| formula | space group | system | theory | ΔE_f [eV per atom] |
|---|---|---|---|---|
| ZnHOF | R3m | relaxed from the Cm phase | DFT-r2SCAN | -1.80 |
| Nb8TeSe3 | I4mm | - | r²SCAN+D3(BJ) | -0.56 |
| Sr2PtO4 | Imma | - | r²SCAN+rVV10 | -2.00 |
| Pb5S2Se3 | I4/mmm | - | PET-MAD-S 1.6 (machine-learned potential) | -0.69 |
| Sb3AsO4F4 | P1 | - | HSE06+D3(BJ) | -1.72 |
| ZrSnGe2O8 | Imm2 | - | DFT-r2SCAN | -2.21 |
| Ta4Nb3V | P4/mmm | - | PET-OMat-S (machine-learned potential) | 0.02 |
| MgAlB4 | P6/mmm | - | DFT-r2SCAN | -0.18 |